Calculated properties

Crystal & Space group & Case & Theory & Formation energy [eV] \\
\hline
TeSe2 & C2 & V(Te) (q = 0) center, Te-rich limit, 24-atom supercell & PET-OMat-S+D3(BJ) (machine-learned potential) & 1.03 \\